Ru₂Ni₂GeSi [P4mm, #99] | PET-OMat-S (machine-learned potential) | volume per atom: 12.9 A^3/atom
YTi₂Al₆ [P6/mmm, #191] | r2SCAN+SOC | average DOS within approximately ±0.2 eV of the Fermi level: 0.476 states/eV per atom
Mn₂Co₃Al [Cmmm, #65] | r2SCAN+rVV10 | average DOS within approximately ±0.2 eV of the Fermi level: 0.413 states/eV per atom | spin polarization near the Fermi level: 61.63 % | max. atomic spin moment ms: 2.982 μ_B
CaIrPd [Imma, #74] | PET-OMAD-S (machine-learned potential) | volume per atom: 17.8 A^3/atom